Compound  Functional  Remark  Reaction energy (each species adsorbed separately) [eV]
reaction IrO(Cp)* → IrO* + (Cp)* on Ir(211)  RPBE//rev-vdW-DF2  this method puts whole depositions too far uphill  -1.21